First-principles data

According to HSE06@PBE, an isolated sheet of ordered MoS<sub>1.5</sub>Se<sub>0.5</sub> [C2/m, #12] (2 layers) has an ionization potential of 5.83 eV.
At the PBEsol level, the (111) surface of PbF<sub>2</sub> [Fm-3m, #225] (10.2 Å film) shows a surface formation energy of 0.24 J/m².